{"formula": "hydroxylated monoclinic HfO2(001), with 7.6 bridging OH per nm²", "case": "surface O atom (bonded to 2 Hf, and to N of the adsorbate; accepting an H bond from O; 0.2 Å below the adsorbate-free surface's top heavy atom) beside reacted NF3 (split into NO (with O from the slab, on O) and 3 × F (on Hf)), coverage 0.95 per nm²", "xc": "r²SCAN+rVV10", "remark": "other products may be lower", "d_min(O–Hf) [Å]": 2.20, "longest O-Hf bond distance [Å]": 2.21, "oxygen–nitrogen bond distance to the adsorbate [Å]": 1.56, "acceptor···H separation in the H bond accepted from O–H [Å]": 1.72}